Simulation summary

When Mg4La2PdPt (space group Amm2, #38) is calculated with DFT (LDA) (remark: doubtful: it includes the strain energy of another functional's geometry), the mixing enthalpy with respect to Cmcm Mg2LaPd and Cmcm Mg2LaPt is 0.352 meV per atom.